Formula & Symmetry & Functional & Remark & Result \\
\hline
tetragonal Li₂GeVO₅ & P4/nmm, No. 129 & r2SCAN+U and HSE06 & - & high-frequency dielectric constant ε_∞ 3.32; lattice contribution to the static dielectric constant 11.4; index of refraction 1.82; optical birefringence 0.072; sub-gap reflectivity R 0.085; α_e 9.94 Å³ per formula unit \\
orthorhombic Ga₂Al₄O₁₀ & Pnnm, No. 58 & DFT (r2SCAN) & has imaginary modes & high-frequency dielectric constant ε_∞ 2.82; index of refraction 1.68; optical birefringence 0.107; sub-gap reflectivity R 0.064; α_e 17.3 Å³ per formula unit; highest LO frequency of the IR-active modes 952 cm⁻¹ \\
Ba2MgF6 & I4/mmm & DFT (r2SCAN) & - & high-frequency dielectric constant ε_∞ 2.40; lattice contribution to the static dielectric constant 10.1; index of refraction 1.55; optical birefringence 0.010; sub-gap reflectivity R 0.046; α_e 10.1 Å³ per formula unit \\
orthorhombic AlBa₃HO₄ & Pnma, No. 62 & hybrid DFT (HSE06) & - & high-frequency dielectric constant ε_∞ 3.55; index of refraction 1.88; optical birefringence 0.025; sub-gap reflectivity R 0.094; α_e 17.0 Å³ per formula unit \\
HgGa4As4S & R3m & DFT (r2SCAN) & - & high-frequency dielectric constant ε_∞ 11.2; lattice contribution to the static dielectric constant 3.83; index of refraction 3.35; optical birefringence 0.028; sub-gap reflectivity R 0.292; α_e 43.0 Å³ per formula unit \\
BaNb4O11 & P6322 & DFT (r2SCAN) & - & high-frequency dielectric constant ε_∞ 5.72; index of refraction 2.39; optical birefringence 0.080; sub-gap reflectivity R 0.168; α_e 31.6 Å³ per formula unit; highest LO frequency of the IR-active modes 854 cm⁻¹ \\
tetragonal CdB₂H₈ & P4₂nm, No. 102 & hybrid DFT (HSE06) & - & high-frequency dielectric constant ε_∞ 2.88; index of refraction 1.70; optical birefringence 0.022; sub-gap reflectivity R 0.067; α_e 9.60 Å³ per formula unit \\
BaEr2Si3O10 & P21/m & hybrid DFT (HSE06) & - & high-frequency dielectric constant ε_∞ 2.94; index of refraction 1.72; optical birefringence 0.025; sub-gap reflectivity R 0.069; α_e 20.0 Å³ per formula unit \\
monoclinic MoAlCa₂O₆ & P2₁/c, No. 14 & r2SCAN+U and HSE06 & - & high-frequency dielectric constant ε_∞ 4.54; lattice contribution to the static dielectric constant 18.4; index of refraction 2.13; optical birefringence 0.030; sub-gap reflectivity R 0.131; α_e 14.1 Å³ per formula unit \\
monoclinic Ga₁₀PdSr₃O₂₀ & C2/m, No. 12 & hybrid DFT (HSE06) & - & high-frequency dielectric constant ε_∞ 3.45; index of refraction 1.86; optical birefringence 0.090; sub-gap reflectivity R 0.090; α_e 47.2 Å³ per formula unit \\
monoclinic ScOF & P2₁/c, No. 14 & hybrid DFT (HSE06) & - & high-frequency dielectric constant ε_∞ 3.10; index of refraction 1.76; optical birefringence 0.108; sub-gap reflectivity R 0.076; α_e 3.62 Å³ per formula unit \\
tetragonal Ag₅BF₈ & I-4, No. 82 & hybrid DFT (HSE06) & - & high-frequency dielectric constant ε_∞ 2.68; index of refraction 1.64; optical birefringence 0.013; sub-gap reflectivity R 0.058; α_e 17.6 Å³ per formula unit \\